Computed values

Calculations on ScYO4 (Cm) with GGA-PBEsol yield an atomic volume of 11.5 Å³/atom.
Calculations on Nb7Au (P4/mmm) (under 8 GPa pressure) with GGA-PBEsol yield an atomic volume of 16.8 Å³/atom.
Calculations on ordered Sn0.25Si0.75 (R3m) (+1.6% (0001) biaxial strain) with GFN1-xTB (tight binding) yield an atomic volume of 24.7 Å³/atom.
Calculations on Na3TaSe4 (I-42m) (under 1.5 GPa pressure) with GGA-PBEsol yield an atomic volume of 29.9 Å³/atom.